Computed values

reconstructed F/NH-containing amorphous Si3N4 with 1.7 nm⁻² of N each substituted by 3 F, removal of one surface atom as SiF4(g), 1.16 nm² supercell; r2SCAN+rVV10 (remark: not checked against measurements; a rebuilt layer, which a real surface needn't reach; an upper bound; one patch of a glass that a learned potential made); energy of removal at the most favourable site found, using surface ligands where any are needed: 3.12 eV